Computed values

| Crystal | Space group | System | Theory | Remark | Result |
|---|---|---|---|---|---|
| InGa4P3As2 | Cm | - | PET-OMAD-S (machine-learned potential) | without LO-TO splitting | ω_max(Γ) 359 cm-1 |
| Cu3AgCl4 | P-43m | - | GFN1-xTB (tight binding) | - | volume per atom 22.3 A^3/atom |
| Cs2PtCl6 | Fm-3m | Te substituting for Cl, 1 in 24 | PBE | - | total magnetic moment per cell 1 Bohr magnetons; highest spin moment of any atom 0.385 Bohr magnetons |
| Cu3TaSe4 | P-43m | S_Se defect, 1 in 16 | PBEsol | - | substitution energy E_sub -0.32 eV |